First-principles data

BaSr2La4O9 [R3] / r2SCAN / energy of mixing ΔE_mix (reference states: Ba3La4O9 and Sr3La4O9, both in space group R3) -2.221 meV/atom